Computed values

## HfPt4Zn3 [Pmma]
DFT (r2SCAN) results
total magnetic moment per atom: 0.00 Bohr magnetons per atom